Simulation summary

PBEsol predicts that BaTiS4(001) surface (C2/c, no. 15) (thickness t = 8.3 Å) has an ionization potential (IP) of 5.13 eV.

r2SCAN predicts that Ta5Te4 (I4/m) (remark: doubtful: it relaxed to a cell whose proportions differ from the given one's by over 8%) has a ΔH_f of -0.21 eV atom⁻¹.